DFT results

Q: What does r2SCAN+rVV10 give for Ga2 Ge2 Te5 [P-3m1, No. 164] (+2.4% biaxial (0001) strain at constant perpendicular cell length)?
A: The average nearest-neighbor distance is 2.843 Å, the shortest Te nearest-neighbour distance is 2.745 Å and the longest Te bond length in the first coordination shell is 3.110 Å.

Task: estimate the DFT-PBEsol result for Bi7 Cs3 Se12 [Cm, No. 8].
Answer: m_e* 0.20 m₀